Computed values

## Sc5N4 (space group R-3m)
r2SCAN+D3(BJ) results
density of electronic states g(E) within roughly 0.4 eV on either side of the Fermi level: 0.331 states/eV per atom